We ran r2SCAN+rVV10 on CsAgS (Cmcm) and found that its energy above hull is 0.0 meV/atom, its cohesive energy is 3.15 eV/atom and its density is 4.71 g/cm³.
When Ta$_{3}$Te$_{2}$S$_{4}$ (P3m1) is calculated with r2SCAN+rVV10, the nearest neighbours (Ta–S) is 2.48 Å and the nearest neighbours (Ta–Te) is 2.78 Å.
When CuPt$_{9}$Nb$_{2}$ (P4/mmm) is calculated with DFT-r2SCAN, the mean Bader basin volume (Nb) is 11.5 Å³, the mean Bader basin volume (Pt) is 16.6 Å³ and the mean Bader basin volume (Cu) is 10.6 Å³.
We ran DFT-r2SCAN on Sr3Au4Al4 (Immm) and found that its mean Bader basin volume (Sr) is 18.2 Å³, its mean Bader basin volume (Au) is 35.2 Å³ and its mean Bader basin volume (Al) is 12.4 Å³.